Computed values

Cs₂Sn₃Sb₂S₁₀ (space group P2₁/c, monoclinic), at 300 K by r2SCAN+rVV10 => lattice contribution to the thermal conductivity 0.62 W/m-K, lattice thermal conductivity κ_pure of isotopically pure material 0.62 W/m-K, κ_lat (grain size 100 nm) 0.51 W/m-K, thermal diffusivity of the lattice 0.47 mm²/s, isochoric volumetric heat capacity 1.32 MJ/(m³ K), mode-heat-capacity-weighted average anharmonic linewidth as a percentage of frequency 4.0
olivine magnesium orthogermanate, at 600 K by r²SCAN => lattice contribution to the thermal conductivity 3.9 W/m-K, lattice thermal conductivity κ_pure of isotopically pure material 4.0 W/m-K, κ_lat (grain size 100 nm) 3.3 W/m-K, thermal diffusivity of the lattice 1.1 mm²/s, isochoric volumetric heat capacity 3.47 MJ/(m³ K), mode-heat-capacity-weighted average anharmonic linewidth as a percentage of frequency 3.6
Ba₂CuZn₂P₃ (space group P6₃/mmc, hexagonal), at 300 K by r²SCAN => a-axis lattice thermal conductivity 4.3 W/m-K, b-direction phonon thermal conductivity k_ph 4.3 W/m-K, lattice thermal conductivity κ_l in the c direction 3.3 W/m-K
Cd₃Te₂Se (space group Cc, monoclinic), at 300 K by r2SCAN+rVV10 => lattice contribution to the thermal conductivity 3.4 W/m-K, lattice thermal conductivity κ_pure of isotopically pure material 3.4 W/m-K, κ_lat (grain size 100 nm) 1.6 W/m-K, thermal diffusivity of the lattice 2.8 mm²/s, isochoric volumetric heat capacity 1.24 MJ/(m³ K), mode-heat-capacity-weighted average anharmonic linewidth as a percentage of frequency 3.5
Ba₂MnTiO₆ (space group R-3m, rhombohedral), at 600 K by r2SCAN+U => a-axis lattice thermal conductivity 2.9 W/m-K, b-direction phonon thermal conductivity k_ph 2.9 W/m-K, lattice thermal conductivity κ_l in the c direction 3.4 W/m-K
Zn₂Fe₃RhO₈ (space group R-3m, rhombohedral), at 300 K by r2SCAN+U => a-axis lattice thermal conductivity 21 W/m-K, b-direction phonon thermal conductivity k_ph 21 W/m-K, lattice thermal conductivity κ_l in the c direction 22 W/m-K
Y₆RhO₁₂ (space group R-3, rhombohedral), at 300 K by r²SCAN => a-axis lattice thermal conductivity 3.8 W/m-K, b-direction phonon thermal conductivity k_ph 3.8 W/m-K, lattice thermal conductivity κ_l in the c direction 5.0 W/m-K
AgCoCr₄Se₈ (space group F-43m, cubic), at 300 K by r²SCAN (remark: metallic, and in good metals electrons carry most of the heat; the lattice part leaves out scattering by electrons, so may be too high) => lattice contribution to the thermal conductivity 6.0 W/m-K, lattice thermal conductivity κ_pure of isotopically pure material 6.1 W/m-K, κ_lat (grain size 100 nm) 2.8 W/m-K, thermal diffusivity of the lattice 3.2 mm²/s, isochoric volumetric heat capacity 1.85 MJ/(m³ K), mode-heat-capacity-weighted average anharmonic linewidth as a percentage of frequency 0.84
Cs₂SiSe₄ (space group C2/m, monoclinic), at 300 K by r2SCAN+rVV10 => lattice contribution to the thermal conductivity 0.54 W/m-K, lattice thermal conductivity κ_pure of isotopically pure material 0.54 W/m-K, κ_lat (grain size 100 nm) 0.46 W/m-K, thermal diffusivity of the lattice 0.49 mm²/s, isochoric volumetric heat capacity 1.11 MJ/(m³ K), mode-heat-capacity-weighted average anharmonic linewidth as a percentage of frequency 3.7
Tm2Ge2O7 (space group P41212), at 300 K by r²SCAN => lattice contribution to the thermal conductivity 4.6 W/m-K, lattice thermal conductivity κ_pure of isotopically pure material 4.7 W/m-K, κ_lat (grain size 100 nm) 3.0 W/m-K, thermal diffusivity of the lattice 1.9 mm²/s, isochoric volumetric heat capacity 2.46 MJ/(m³ K), mode-heat-capacity-weighted average anharmonic linewidth as a percentage of frequency 1.9
Mg₄TiN₄ (space group P-1, triclinic), at 300 K by r²SCAN => lattice contribution to the thermal conductivity 13 W/m-K, lattice thermal conductivity κ_pure of isotopically pure material 13 W/m-K, κ_lat (grain size 100 nm) 8.2 W/m-K, thermal diffusivity of the lattice 5.1 mm²/s, isochoric volumetric heat capacity 2.56 MJ/(m³ K), mode-heat-capacity-weighted average anharmonic linewidth as a percentage of frequency 1.1
Cu₂Mg₁₁O₁₃ (space group C2/m, monoclinic), at 600 K by r²SCAN => lattice contribution to the thermal conductivity 7.6 W/m-K, lattice thermal conductivity κ_pure of isotopically pure material 7.6 W/m-K, κ_lat (grain size 100 nm) 5.9 W/m-K, thermal diffusivity of the lattice 1.8 mm²/s, isochoric volumetric heat capacity 4.10 MJ/(m³ K), mode-heat-capacity-weighted average anharmonic linewidth as a percentage of frequency 3.1
alpha-strontium metasilicate, at 600 K by r²SCAN => lattice contribution to the thermal conductivity 1.7 W/m-K, lattice thermal conductivity κ_pure of isotopically pure material 1.7 W/m-K, κ_lat (grain size 100 nm) 1.5 W/m-K, thermal diffusivity of the lattice 0.69 mm²/s, isochoric volumetric heat capacity 2.46 MJ/(m³ K), mode-heat-capacity-weighted average anharmonic linewidth as a percentage of frequency 4.9
LaBiO₂Te (space group I4mm, tetragonal), at 300 K by r²SCAN => lattice contribution to the thermal conductivity 1.8 W/m-K, lattice thermal conductivity κ_pure of isotopically pure material 1.8 W/m-K, κ_lat (grain size 100 nm) 1.7 W/m-K, thermal diffusivity of the lattice 1.0 mm²/s, isochoric volumetric heat capacity 1.76 MJ/(m³ K), mode-heat-capacity-weighted average anharmonic linewidth as a percentage of frequency 5.9
Ca3IrN3 (space group Cmcm), at 600 K by r²SCAN => lattice contribution to the thermal conductivity 2.9 W/m-K, lattice thermal conductivity κ_pure of isotopically pure material 2.9 W/m-K, κ_lat (grain size 100 nm) 2.2 W/m-K, thermal diffusivity of the lattice 1.1 mm²/s, isochoric volumetric heat capacity 2.53 MJ/(m³ K), mode-heat-capacity-weighted average anharmonic linewidth as a percentage of frequency 3.8
2H-tungsten diselenide, at 600 K by r2SCAN+rVV10 => a-axis lattice thermal conductivity 28 W/m-K, b-direction phonon thermal conductivity k_ph 28 W/m-K, lattice thermal conductivity κ_l in the c direction 1.1 W/m-K